According to rev-vdW-DF2//r²SCAN+rVV10, SiMe2Cl2 adsorbed on Si(100)-(2×1), with one Cl on each dimer atom (coverage 0.85 per nm², intact) (remark: not checked against measurements) has an energy of adsorption, negative when adsorption is favorable of -0.28 eV. At the rev-vdW-DF2 level, Pt(MeCp)Me3 adsorbed on Mo(110), with half a layer of O in threefold hollows (2×1) (coverage 0.89 per nm², intact) (remark: not checked against measurements) shows an energy of adsorption, negative when adsorption is favorable of -0.84 eV. According to ωB97M-V//r²SCAN+rVV10, VCp2 adsorbed on hydroxylated α-Al2O3(0001), with 15.3 bridging OH per nm² (coverage 0.73 per nm², intact) (remark: not checked against measurements) has an energy of adsorption, negative when adsorption is favorable of -0.84 eV. According to r²SCAN+rVV10, adsorbed H2O on β-Si3N4(10-10) with surface densities of 4.5 nm⁻² NH2 and 4.5 nm⁻² NH (coverage 0.76 per nm², intact) (remark: not checked against measurements) has an energy of adsorption, negative when adsorption is favorable of -0.60 eV. According to HSE06-D3//r²SCAN+rVV10, NH3 adsorbed on GaN(10-10) whose surface Ga and N atoms each bind a single F and a single H, respectively (coverage 1.01 per nm², intact) (remark: not checked against measurements) has an energy of adsorption, negative when adsorption is favorable of -0.70 eV. According to RPBE-D3//r²SCAN+rVV10, Zr(NMe2)4 adsorbed on hydroxylated monoclinic HfO2(-111), with 2.3 terminal OH, 2.3 bridging OH and 2.3 H2O per nm² (coverage 0.76 per nm², intact) (remark: not checked against measurements; at best metastable, as a reacted form is lower in r2SCAN+rVV10) has an energy of adsorption, negative when adsorption is favorable of -1.16 eV. According to optB88-vdW//rev-vdW-DF2, Al(CH3)Br2 adspecies on the Al termination of Al3Ta(110) (remark: the same calculation in rev-vdW-DF2 missed its lab check) has an E_ad (negative = bound) of -2.07 eV and an E_form using solid Al and HBr, CH4 and H2 gases as references of -3.83 eV. At the optB88-vdW//rev-vdW-DF2 level, CH3I/IrSi(011), Si-terminated, axes b < a < c (remark: the same calculation in rev-vdW-DF2 missed its lab check) shows an E_ad (negative = bound) of -0.66 eV and an E_f [CH4(g)/HI(g)/H2(g) reference] of -0.02 eV. According to rev-vdW-DF2//r²SCAN+rVV10, HCOOH adsorbate on the (101) surface of α-cristobalite SiO2 bearing 2.4 Me3SiO– and 2.4 OH groups per nm² (coverage 0.61 per nm², intact) (remark: not checked against measurements; distant slab atoms move, so it may depend on the cell's size; one of several forms of this termination; at best metastable, as a reacted form is lower in r2SCAN+rVV10) has an energy of adsorption, negative when adsorption is favorable of -0.70 eV. At the optB88-vdW//rev-vdW-DF2 level, SiH3I on Si-terminated tetragonal WSi2(112) (remark: the same calculation in rev-vdW-DF2 missed its lab check) shows an E_ad (negative = bound) of -0.54 eV and an E_f [SiH4(g)/HI(g)/H2(g) reference] of -1.21 eV. At the RPBE//rev-vdW-DF2 level, CpH adsorbed on Si-terminated tetragonal MoSi2(112) (remark: the same calculation in rev-vdW-DF2 missed its lab check) shows an E_ad (negative = bound) of -0.84 eV and an E_f (vs. CH4(g), H2(g)) of 5.66 eV. At the RPBE//rev-vdW-DF2 level, H2O adsorbed on the SiCl-precovered Si-terminated CoSi2(111) surface (5.4 SiCl/nm²) (1.12 nm² cell) (remark: the same calculation in rev-vdW-DF2 missed its lab check on clean surfaces) shows an E_ad (negative = bound) of -0.03 eV and a change in adsorption energy relative to the clean surface (positive = weaker binding) of 0.00 eV. According to r²SCAN+rVV10, Al(NMe2)3 adsorbed on bare C54-TiSi2(001) (coverage 0.64 per nm², intact) (remark: not checked against measurements; the thin slab distorts; counts from the monomer, though the vapour can be largely dimers; the surface is metastable, as it has a lower form) has an energy of adsorption, negative when adsorption is favorable of -3.09 eV. At the r²SCAN+rVV10 level, benzotriazole adsorbed on TiN(111), with a full layer of O in the places of the next N (coverage 1.08 per nm², intact) (remark: not checked against measurements; an idealized termination; a bond of the surface opens) shows an energy of adsorption, negative when adsorption is favorable of -0.89 eV. According to r²SCAN+rVV10//rev-vdW-DF2, BH2Cl_ads on nickel (111) (remark: the same calculation in rev-vdW-DF2 missed its lab check) has an E_ad (negative = bound) of -2.26 eV and an E_f [BH3(g)/HCl(g)/H2(g) reference] of -3.20 eV. At the rev-vdW-DF2//r²SCAN+rVV10 level, imidazole adsorbed on diamond(100)-(2×1), with one H on each dimer atom (coverage 0.99 per nm², intact) (remark: not checked against measurements) shows an energy of adsorption, negative when adsorption is favorable of -0.32 eV.